[r2SCAN] amorphous InGaZnO_x (In/Ga/Zn molar ratio 2/1/1), O atom (bonded to 1 In, 1 Ga and 1 Zn; 3.72 Å from the defect) at an O vacancy (charge +2; the missing O was bonded to 2 In and 2 Zn; nearest metals Zn at 1.8 Å, Zn at 2.1 Å, In at 2.3 Å, In at 2.7 Å and Ga at 3.3 Å) (remark: such values missed their lab check; a learned potential made the glass; includes a lasting rearrangement of the glass): ¹⁷O quadrupole coupling constant (C_Q) = 5.06 MHz, asymmetry parameter η of the electric field gradient tensor = 0.48
[r2SCAN] amorphous InGaZnO4 generated with a cooling rate of 3 K/ps, O atom (bonded to 1 In, 1 Ga and 1 Zn; 2.74 Å from the defect) at interstitial H (charge +1; as a hydroxyl; nearest metals In at 2.6 Å, Zn at 2.6 Å, In at 2.6 Å, Ga at 2.7 Å and Zn at 2.9 Å) (remark: such values missed their lab check; a learned potential made the glass; includes a lasting rearrangement of the glass): ¹⁷O quadrupole coupling constant (C_Q) = 4.98 MHz, asymmetry parameter η of the electric field gradient tensor = 0.59
[r2SCAN] amorphous InGaZnO_x (In/Ga/Zn molar ratio 10/1/1), O atom (bonded to 3 In and 1 Ga at 1.89 to 2.23 Å), defect-free quenched configuration #2 (remark: such values missed their lab check; a learned potential made the glass; the sign means little, as η is near 1): ¹⁷O quadrupole coupling constant (C_Q) = -1.67 MHz, asymmetry parameter η of the electric field gradient tensor = 0.92
[r2SCAN] non-crystalline In-Ga oxide of metal composition In:Ga = 3:1, O atom (bonded to 4 In; to 3 In without the defect; 2.89 Å from the defect) at interstitial H (charge +1; as a hydroxyl; nearest metals In at 2.6 Å, In at 2.7 Å, In at 2.8 Å, In at 2.9 Å and In at 3.0 Å) (remark: such values missed their lab check; a learned potential made the glass; includes a lasting rearrangement of the glass): ¹⁷O quadrupole coupling constant (C_Q) = -3.55 MHz, asymmetry parameter η of the electric field gradient tensor = 0.89
[LAK on r²SCAN geometries] amorphous In-Ga-Zn oxide (In:Ga:Zn = 4:1:1), O atom (bonded to 2 In and 2 Zn; 3.13 Å from the defect) at an O vacancy (charge 0; the missing O was bonded to 3 In and 1 Zn; nearest metals In at 1.7 Å, In at 2.1 Å, Zn at 2.3 Å, In at 2.4 Å and Zn at 3.3 Å) (remark: such values missed their lab check; a learned potential made the glass; it may ionize in a larger cell; the sign means little, as η is near 1): ¹⁷O quadrupole coupling constant (C_Q) = -2.46 MHz
[LAK on r²SCAN geometries] amorphous InGaZnO_x (In/Ga/Zn molar ratio 2/2/1), O atom (bonded to 1 In, 1 Ga and 1 Zn at 1.79 to 2.08 Å), defect-free quenched configuration #1 (remark: such values missed their lab check; a learned potential made the glass): ¹⁷O quadrupole coupling constant (C_Q) = 4.78 MHz
[HSE06 on r²SCAN geometries] amorphous In-Ga-Zn oxide (In:Ga:Zn = 3:2:1), O atom (bonded to 3 In and 1 Zn; 3.61 Å from the defect) at interstitial H (charge -1; as a hydroxyl; nearest metals In at 2.6 Å, In at 2.7 Å, In at 2.9 Å, In at 2.9 Å and Ga at 3.2 Å) (remark: such values missed their lab check; a learned potential made the glass; it may ionize in a larger cell; metals trap two of the electrons, and in HSE06 such forms are almost never as stable as charge +1): ¹⁷O quadrupole coupling constant (C_Q) = 3.78 MHz
[r2SCAN] amorphous In-Ga-Zn oxide (In:Ga:Zn = 2:1:3), O atom (bonded to 2 In and 2 Zn; 3.35 Å from the defect) at interstitial H (charge -1; as H on metal; nearest metals Ga at 1.6 Å, Ga at 2.0 Å, Zn at 2.6 Å, Zn at 3.1 Å and In at 3.3 Å) (remark: such values missed their lab check; a learned potential made the glass; usually not the lowest form at this charge): ¹⁷O quadrupole coupling constant (C_Q) = -3.38 MHz, asymmetry parameter η of the electric field gradient tensor = 0.46
[r²SCAN with semicore states] amorphous InGaZnO_x (In/Ga/Zn molar ratio 3/1/1), O atom (bonded to 2 In and 1 Zn at 1.94 to 2.14 Å), defect-free quenched configuration #1 (remark: such values missed their lab check; a learned potential made the glass): ¹⁷O quadrupole coupling constant (C_Q) = -4.98 MHz
[r2SCAN] amorphous In2O3, O atom (bonded to 3 In at 2.12 to 2.21 Å), defect-free quenched configuration #2 (remark: such values missed their lab check; a learned potential made the glass): ¹⁷O quadrupole coupling constant (C_Q) = -3.01 MHz, asymmetry parameter η of the electric field gradient tensor = 0.79
[LAK on r²SCAN geometries] amorphous In-Ga-Zn oxide (In:Ga:Zn = 5:1:3), O atom (bonded to 3 In and 1 Zn at 1.93 to 2.26 Å), defect-free, quenched sample 2 (remark: such values missed their lab check; a learned potential made the glass): ¹⁷O quadrupole coupling constant (C_Q) = 2.17 MHz
[LAK on r²SCAN geometries] non-crystalline In-Zn oxide of metal composition In:Zn = 1:5, O atom (bonded to 4 Zn; 3.93 Å from the defect) at interstitial H (charge -1; as a hydroxyl; nearest metals Zn at 2.3 Å, Zn at 2.3 Å, Zn at 2.6 Å, Zn at 2.7 Å and Zn at 2.9 Å) (remark: such values missed their lab check; a learned potential made the glass; it may ionize in a larger cell; metals trap two of the electrons, and in HSE06 such forms are almost never as stable as charge +1): ¹⁷O quadrupole coupling constant (C_Q) = -1.68 MHz